## Ar at the Σ7 (321)/[-111] symmetric tilt GB in bcc Mo, substituting for Mo 1.8 Å from the boundary plane, one solute atom per 0.93 nm²
DFT (r2SCAN) results
remark: this method missed its lab check
segregation energy ΔE_seg from a bulk Mo substitutional site (negative if bound): -1.50 eV